Crystal  Space group  Case  Theory  Remark  ΔE_sub [eV]
MoCu3Se4  P-43m  S at the Se position (S_Se), sublattice concentration 1/16  DFT (LDA)  doubtful: it includes the strain energy of another functional's geometry  -0.48